Formula & Space group & System & Method & Result \\
\hline
Cu4Ge & I4/m & - & WC & density of states within about 0.4 eV of the Fermi level 0.260 states/eV per atom \\
In6N2PAs3 & P1 & neutral P-on-N antisite (site 2 of 2), 24-atom cell, from the pure elements & r²SCAN & formation energy -1.34 eV \\
MoZrGe & Pnma & - & PBEsol+DMFT & largest lasting moment of a d shell in the paramagnet 0.099 μB; largest instantaneous moment of a d shell 1.739 μB; mass enhancement of the quasiparticles 1.063 \\
Sn2Ti2TaSe10 & P3m1 & neutral point defect V_Sn (site 1 of 2), calculated in a cell of 45 atoms & HSE06+D3(BJ) & density of states within about 0.4 eV of the Fermi level 0.312 states/eV per atom \\